Within LDA, the (11-20) surface plane of AlIr [R-3m] (5.6 Å film) is found to have an average nearest-neighbor distance of 2.509 angstrom, a slab thickness between the outermost nuclei of 4.396 angstrom and a min. internuclear distance of 2.474 angstrom.
The (010) surface plane of TiTaAl4 [Amm2] (5.9 Å film) was studied in PBE, where its average nearest-neighbor distance equals 2.760 angstrom, its slab thickness between the outermost nuclei equals 4.140 angstrom and its min. internuclear distance equals 2.697 angstrom.